First-principles data

Formula & System & Method & Remark & Result \\
\hline
reaction Ni(CH2CHCH2)(Cp)* → Ni(Cp)* + CH2CHCH2* on Si-terminated NiSi2(111) & - & rev-vdW-DF2 & this method puts whole depositions too far uphill & reaction energy (each species adsorbed separately) -1.27 eV \\
TaN(001)/Pca2_1-Hf0.5Zr0.5O2(001)/TaN(001) capacitor under short-circuit boundary conditions & 8-cation-layer ordered-alloy film, NaCl-type TaN coherently strained to it, single domain, atomically abrupt interfaces, cubic fluorite as the polarization reference & RPBE on r2SCAN+rVV10 geometries & the same calculation in HSE06 missed its lab check; the electrode is strained by up to 6.9% & electron barrier (interface that the polarization points away from) 1.21 eV; electron barrier (interface that the polarization points toward) 0.93 eV; hole barrier (interface that the polarization points away from) 2.94 eV; hole barrier (interface that the polarization points toward) 3.22 eV \\